Computed values

Q: What does r²SCAN+rVV10 give for an interstitial silver atom (Ag<sub>i</sub>) in MgHfSe<sub>3</sub> in Fddd (remark: in a cell of 20 atoms)?
A: The volume that one added Ag atom takes up is 7.8 Å³.

Task: estimate the r2SCAN meta-GGA result for an interstitial silver atom (Ag<sub>i</sub>) in In<sub>11</sub>(CN<sub>2</sub>)<sub>3</sub>N<sub>9</sub> in P31m.
Answer: volume that one added Ag atom takes up 7.0 Å³ and change of the cell's net moment with one Ag atom added 0.00 μB